Computed values

When a bilayer with MoTeSe on top of GaS is calculated with r²SCAN+rVV10 with HSE06 band edges (remark: this method failed a lab check: barrier for holes), the hole barrier from the lower sheet into the upper is -1.062 eV.